Calculated properties

Crystal & Symmetry & Method & N_5d(E$_F$) of Ba in states/(eV·Ba atom) & N_5d(E$_F$) of Au in states/(eV·Au atom) & N_4s(E$_F$) of Ge in states/(eV·Ge atom) & N_4p(E$_F$) of Ge in states/(eV·Ge atom) \\
\hline
Ba2AuGe3 & P-6m2 & r2SCAN & 0.63 & 0.22 & 0.095 & 0.87 \\